First-principles data

NiPt2Ru [I4/mmm] by r2SCAN meta-GGA → N(E_F) with SOC 1.03 per eV per atom, cohesion energy calculated with SO coupling 5.25 eV per atom
AuCa4N2 [Cmcm] by r2SCAN meta-GGA → N(E_F) with SOC 0.29 per eV per atom
CoNi2PdTe6 [R3] by r2SCAN meta-GGA → N(E_F) with SOC 0.54 per eV per atom
Cu3Ir2Zn3 [Pmmm] by r2SCAN meta-GGA → N(E_F) with SOC 0.26 per eV per atom, cohesion energy calculated with SO coupling 3.77 eV per atom